First-principles data

crystal & space group & case & theory & remark & result \\
\hline
(110) tetragonal Ta2NbMo3 surface & No. 123 & 4.5-Å-thick slab & DFT-HSE06 & - & average DOS within approximately ±0.2 eV of the Fermi level 0.924 states/eV per atom \\
tetragonal LiVO2 & No. 141 & neutral Li self-interstitial, 32-atom host supercell & HSEsol & doubtful: the run may have ended in a false, metastable or unconverged electronic or spin state & total magnetization of the cell 0.376 Bohr magnetons; maximum site-projected spin moment 1.707 Bohr magnetons \\